First-principles data

Task: estimate the r²SCAN on r²SCAN+rVV10 geometries result for an N atom (in C8H24N4Ta; bonded to 2 C and Ta, and to Hf of the surface) of the adsorbed product of the step O-H* + Ta(NMe2)5 → O-Ta(NMe2)4* + HNMe2 on hydroxylated m-HfO2(-111) slab with 2.3 singly coordinated and 2.3 bridge-bonded OH groups per nm² of surface (coverage = 0.76/nm2) (remark: the product may have lower forms).
Answer: ground-state Bader charge of N -1.28 e, final-state partial charge on N from Bader analysis, including the charge of the core hole -1.20 e and adsorbate Bader electron gain in the core-hole state (overstates charge transfer) 0.20

Q: What does r²SCAN on r²SCAN+rVV10 geometries give for an N atom (in N2, which has no bond to the surface; bonded to N; one of 2 alike) of reacted N2O (split into N2 (with no bond to the surface) and O (on Si)) on Si(110), with one H on each top Si atom (coverage 0.80 per nm²) (remark: other products may be lower)?
A: The ground-state Bader charge of N is -0.07 e.

Task: estimate the r²SCAN on r²SCAN+rVV10 geometries result for an N atom (in C12H30N4W; bonded to 2 C and W) of reacted W(NtBu)2(NMe2)2 (split into C10H24N3W (on N and Ta) and C2H6N (on Ta)) on bare cubic TaN(100), distorted (coverage 0.65 per nm²) (remark: the thin slab distorts; the surface is metastable, as it has a lower form; other products may be lower).
Answer: ground-state Bader charge of N -1.23 e

Task: estimate the r²SCAN on r²SCAN+rVV10 geometries result for an N atom (in C8H24N4Ta; bonded to 2 C and Ta; accepting an H bond from O; one of 2 alike) of the adsorbed product of the step O-H* + Ta(NMe2)5 → O-Ta(NMe2)4* + HNMe2 on hydroxylated bixbyite In2O3(111) surface with 3.4 bridging OH groups per nm² (coverage = 0.56/nm2) (remark: the product may have lower forms).
Answer: ground-state Bader charge of N -1.28 e, final-state partial charge on N from Bader analysis, including the charge of the core hole -1.20 e, adsorbate Bader electron gain in the core-hole state (overstates charge transfer) 0.17 and range of initial-state N 1s core-level shifts among like atoms (max − min) 0.11 eV

Q: What does r2SCAN give for a vacancy–phosphorus defect pair (V_Ga–P_N) in wurtzite GaN (P6_3mc) (charge -3, atom: N with 3 Ga at 1.84 to 1.85 Å, 2.2 Å from the defect)?
A: The ground-state Bader charge of N is -1.59 e and the Δq_Bader(N) relative to the pristine bulk is 0.02 e.

Task: estimate the r²SCAN on r²SCAN+rVV10 geometries result for an N atom (in C4H13N2Si; bonded to 2 C and Si) of the adsorbed product of the step O-H* + SiH(NMe2)3 → O-SiH(NMe2)2* + HNMe2 on OH-terminated α-Al2O3(0001) with terminal and bridging OH densities of 5.1 and 5.1 nm⁻², respectively (coverage = 0.73/nm2) (remark: the product may have lower forms).
Answer: ground-state Bader charge of N -1.58 e, final-state partial charge on N from Bader analysis, including the charge of the core hole -1.33 e and adsorbate Bader electron gain in the core-hole state (overstates charge transfer) 0.10

Q: What does r²SCAN on r²SCAN+rVV10 geometries give for an N atom (in C8H19N2Si; bonded to C and Si, and to Si of the surface; N-C 1.49 Å, N-Si 1.75 Å, N-surface Si 1.71 Å) of reacted SiH2(NHtBu)2 (split into C8H19N2Si (on N and Si), H (on Si) and 2 × H (on N)) on β-Si3N4 (0001) surface without adsorbates (coverage = 0.67/nm2) (remark: the surface is metastable, as it has a lower form; other products may be lower)?
A: The ground-state Bader charge of N is -1.95 e, the final-state partial charge on N from Bader analysis, including the charge of the core hole is -1.54 e and the adsorbate Bader electron gain in the core-hole state (overstates charge transfer) is 0.25.

Task: estimate the r²SCAN on r²SCAN+rVV10 geometries result for an N atom (bonded to 2 C and Hf, and to W of the surface) of intact adsorbed HfCp(NMe2)3 on W(110) (clean surface) (coverage = 0.88/nm2) (remark: partly dissociated, with a bond stretched by over 18%).
Answer: ground-state Bader charge of N -1.28 e, final-state partial charge on N from Bader analysis, including the charge of the core hole -1.21 e and adsorbate Bader electron gain in the core-hole state (overstates charge transfer) 0.62

Task: estimate the r²SCAN on r²SCAN+rVV10 geometries result for a surface N atom (bonded to H and 3 Ti, and to Hf of the adsorbate; donating an H bond to O; level with the adsorbate-free surface's top heavy atom; one of 3 alike) beside intact adsorbed Hf(OMe)4 on TiN(111), with a full layer of NH in the places of the next N (coverage 1.08 per nm²) (remark: an idealized termination).
Answer: ground-state Bader charge of N -1.58 e, final-state partial charge on N from Bader analysis, including the charge of the core hole -1.40 e and range of initial-state N 1s core-level shifts among like atoms (max − min) 0.16 eV